Calculated properties

We ran PBEsol on MgTiPd2 in Fm-3m (cell parameters taken from MgHfPd2) and found that its lowest zone-centre optic mode frequency (negative when imaginary) is 71.68 cm-1.
When ZrHfNbN3 in P3m1 (biaxial ε_∥ = -1.5%, (0001) plane) is calculated with r2SCAN, the lowest zone-centre optic mode frequency (negative when imaginary) is 120.9 cm-1.
When ordered PbS0.25Se0.5Te0.25 in P4/mmm is calculated with PET-OMat-S (machine-learned potential), the lowest zone-centre optic mode frequency (negative when imaginary) is -61.23 cm-1.
When γ-GaSe in R3m is calculated with HSE06+D3, the lowest zone-centre optic mode frequency (negative when imaginary) is 58.95 cm-1.